first intermediate on the H$_3$O⁺-assisted HF route for aqueous cleavage of the Ge–O bond of Ge(OGeH$_3$)(OH)$_2$–OGeH$_3$ (cluster model of GeO$_2$), 3 further explicit waters, etchant at 1 mol/L, its parts already together, associative path; at this point: adduct
functional: ωB97M-V/SMD//B3LYP-D4
Ge–O(leaving group) Wiberg bond index: 0.74
partial charge on the central Ge from IAO population analysis: 1.76 e
IAO partial charge of the leaving oxygen atom: -0.92 e
Wiberg index of the Ge–F bond just formed: 0.48

intermediate in the aqueous cleavage of the Ge-O bond of Ge(OH)3-OSiH3 (a cluster model of SiGe's oxide) by HF2⁻, 1 further explicit water, etchant at 1 mol/L, associative path; at this point: adduct
functional: ωB97M-V/SMD//B3LYP-D4
Ge–O(leaving group) Wiberg bond index: 0.69
partial charge on the central Ge from IAO population analysis: 1.76 e
IAO partial charge of the leaving oxygen atom: -0.99 e
Wiberg index of the Ge–F bond just formed: 0.46